Computed values

MgIn2Si2 (space group P4mm); PBEsol; theoretical bandgap 0.0 eV
Ta2NbCN2 (space group P3m1); r2SCAN; theoretical bandgap 0.0 eV
MgCdTe2 (space group I-42d); PBEsol+D3; theoretical bandgap 1.6 eV
ZnCoF4 (space group Cmmm); PBEsol; theoretical bandgap 0.3 eV
ordered HgS0.625Se0.375 (space group P3m1), -0.8% uniaxial strain along [0001]; PBEsol; theoretical bandgap 0.0 eV
RuCuAg (space group I4mm); r2SCAN; theoretical bandgap 0.0 eV
SiO2 (space group P6_222), +0.75% shear strain between [1-100] and [11-20]; HSE06@PBE; theoretical bandgap 7.5 eV [expt.: unstrained SiO2 (phase not stated): band gap 9.0 eV (indirect)]
ScInAlN3 (space group I4mm); PBEsol; theoretical bandgap 0.8 eV
hcp Cd; LDA (VWN); theoretical bandgap 0.0 eV [expt.: band gap 0 eV (a metal, no gap)]
VCuBr2F (space group P2/m); HSEsol; theoretical bandgap 2.0 eV
In8SeSTe6 (space group Cmm2), at 1 GPa; vdW-DF-C09; theoretical bandgap 0.0 eV
Na3In2Cl5 (space group C2/m); r2SCAN; theoretical bandgap 3.0 eV